First-principles data

We ran DFT-PBEsol on a neutral Mo vacancy (V_Mo) (next to 6 Mo, 3 Ni and 3 Ru) in Mo3Ru2Ni (space group P-6m2) (54-atom cell, chemical potentials of the pure elements) (remark: doubtful) and found that its defect formation energy is 2.37 eV.
We ran DFT-PBEsol on rock-salt tin selenide (110) (space group Fm-3m) (film 12.6 angstroms in thickness) and found that its mean distance to the nearest neighbour is 2.801 Å, its distance between the film's outermost nuclei is 10.45 Å and its shortest distance between two atoms is 2.788 Å.